Computed values

Task: estimate the r2SCAN on HSE06 geometries result for Hf on Al's site next to O on N's site in wurtzite AlN (P63mc) (charge -1, spin 1/2, about Cs symmetry, nucleus: N with 3 Al at 1.86 to 1.89 Å and 1 Hf at 2.09 Å, 2.09 Å from the atom with the most spin, mean of 2 alike).
Answer: ¹⁴N nuclear quadrupole coupling constant -0.80 MHz and atomic spin population (Voronoi partitioning) 0.044 electrons